First-principles data

Q: What does N12 give for NbPd7 (No. 69)?
A: The cell volume per atom is 15.0 A^3/atom.

Task: estimate the TM result for a (101)-oriented film of Hf5AlPb2 (about 7 Å thick).
Answer: work function φ 3.75 eV

Q: What does HSE give for FrCdP(100) surface (No. 129) (15.7 Å film)?
A: The computed direct band gap is 0.735 eV.

Q: What does PBEsol+SOC give for AlGeP (P3m1) (remark: doubtful: it includes the strain energy of another functional's geometry)?
A: The formation energy from the elements is -0.32 eV per atom.

Task: estimate the HSE result for In3GaSb4 (No. 25).
Answer: computed largest spacing between adjacent energy levels near the Fermi level 0.395 eV and computed ε(lowest unoccupied) − ε(highest occupied) 0.395 eV

Task: estimate the vdW-DF-cx result for a zinc-on-aluminum substitution in Mn2CoAl (No. 216) (12.5% Zn).
Answer: computed ε(lowest unoccupied) − ε(highest occupied) 0.000 eV

Q: What does PET-MAD-S 1.6 (machine-learned potential) give for Ga2AlSb3 (P63mc)?
A: The cell volume per atom is 29.1 A^3/atom.

Task: estimate the WC result for TaAlSi(0001) surface (No. 153) (11.2 Å film).
Answer: density of states within about 0.2 eV of the Fermi energy 0.503 states/eV per atom

Task: estimate the r²SCAN result for Hf substituting for Sc in Sc2RhGa8 (Cmmm) (1 in 6).
Answer: cell length a 5.853 Å, unit cell dimension b 5.876 Å, length of lattice vector c 10.73 Å, average distance from the dopant site to its 12 nearest neighbors 2.894 Å and relative change in mean atomic volume -0.201 %

Q: What does HSE give for the (100) surface of Cs2AuH5 (I4mm) (12.4 Å film)?
A: The electron affinity is 1.21 eV.

Q: What does HSE give for a bismuth-on-cadmium substitution in Mg2CdZnS4 (No. 121) (1 in 4) (remark: doubtful: it includes the strain energy of another functional's geometry)?
A: The substitutional energy is 3.22 eV.

Q: What does r²SCAN give for a gallium-on-cadmium substitution in CdHgZn2S4 (No. 6) (1 in 4)?
A: The computed largest spacing between adjacent energy levels near the Fermi level is 1.208 eV and the computed ε(lowest unoccupied) − ε(highest occupied) is 0.000 eV.